Q: What does OFR2 give for tetragonal SrPb$_2$Bi [P4/mmm, #123]?
A: The cell volume per atom is 31 Å^3/atom.

Q: What does HSE06 give for cubic GeO [P2$_1$3, #198]?
A: The calculated electronic band gap is 3.6 eV.